Computed values

## rhombohedral Cd<sub>5</sub>Se<sub>4</sub>Te in R3m, rhombohedral
DFT (r2SCAN) results
hole effective mass (harmonic mean over directions): 0.280 m₀